[r²SCAN+U+rVV10] vanadium tetrafluoride (VF4) (P2_1/c), (100) facet, top layer F, then F and V: vertical relaxation of surface fluorine (negative towards the centre of the slab) = 0.01 Å
[DFT (r2SCAN)] Sc3Se2S (010) (Immm), top layer Sc3Se2S, then Sc3Se2S: vertical relaxation of surface sulfur (negative towards the centre of the slab) = 0.13 Å, vertical relaxation of surface selenium (negative towards the centre of the slab) = 0.27 Å
[DFT (r2SCAN)] Ti3AlC2 (P63/mmc), (10-10) surface, ending in half a plane of TiAl over TiC: vertical relaxation of surface titanium (negative towards the centre of the slab) = -0.22 Å, vertical relaxation of surface aluminum (negative towards the centre of the slab) = -0.35 Å
[r²SCAN+rVV10] La5Si2P2 (Cmce), (110) surface, ending in half a plane of La over La and Si: vertical relaxation of surface lanthanum (negative towards the centre of the slab) = 0.01 Å
[DFT (r2SCAN)] MgZnS2 (Pmc21), (110) surface, ending in MgZnS2 over MgZnS2: vertical relaxation of surface sulfur (negative towards the centre of the slab) = 0.12 Å, vertical relaxation of surface zinc (negative towards the centre of the slab) = -0.57 Å, vertical relaxation of surface magnesium (negative towards the centre of the slab) = -0.37 Å
[DFT (r2SCAN)] Er2Rh3Si (0001) (R-3m), top layer half a plane of Si, then Er: vertical relaxation of surface silicon (negative towards the centre of the slab) = -0.17 Å
[r²SCAN+U+rVV10] CoCl2·H2O (010) (Pna2_1), top layer H, then O: vertical relaxation of surface hydrogen (negative towards the centre of the slab) = -0.36 Å
[DFT (r2SCAN)] Zr4Al3C6 (10-12) (P6_3/mmc), top layer Al, then Zr (out of 3 Zr), C (out of AlC2), Al, C (out of 4 C), AlC (out of AlC2), Zr (out of 3 Zr), C, half a plane of C, Zr, Al, 2 Zr (out of 3 Zr), C (out of AlC2), Al, 3 C (out of 4 C), AlC (out of AlC2), 2 Zr (out of 3 Zr) and C: vertical relaxation of surface aluminum (negative towards the centre of the slab) = -0.23 Å
[DFT (r2SCAN)] Co2ZrAl (Fm-3m), (100) surface, ending in half a plane of Co over ZrAl: vertical relaxation of surface cobalt (negative towards the centre of the slab) = -0.25 Å
[DFT (r2SCAN)] Ir4PtAl5 (001) (P4/mmm), top layer half a plane of Pt, then Al: vertical relaxation of surface platinum (negative towards the centre of the slab) = -0.23 Å
[DFT (r2SCAN)] PdAu2F8 (11-1) (P2_1/c), top layer half a plane of F, then F (out of AuF), Au (out of AuF), half a plane of F and F: vertical relaxation of surface fluorine (negative towards the centre of the slab) = -0.22 Å
[DFT (r2SCAN)] Y2Rh3Ge (R-3m), (0001) surface, ending in half a plane of Ge over Y: vertical relaxation of surface germanium (negative towards the centre of the slab) = -0.11 Å
[DFT (r2SCAN)] Ca2O(SO4) (C2/m), (001) facet, top layer O, then OS: vertical relaxation of surface oxygen (negative towards the centre of the slab) = -0.34 Å
[DFT (r2SCAN)] strontium yttrium niobate (Sr2YNbO6) (P2_1/c), (010) facet, top layer O, then O and SrO: vertical relaxation of surface oxygen (negative towards the centre of the slab) = -0.37 Å
[DFT (r2SCAN)] Sc2IrPt (100) (P4/mmm), top layer half a plane of IrPt, then 2 Sc: vertical relaxation of surface iridium (negative towards the centre of the slab) = -0.39 Å, vertical relaxation of surface platinum (negative towards the centre of the slab) = -0.12 Å
[DFT (r2SCAN)] AgZn2GaS4 (001) (I-42m), top layer half a plane of Zn, then 2 S: vertical relaxation of surface zinc (negative towards the centre of the slab) = -1.14 Å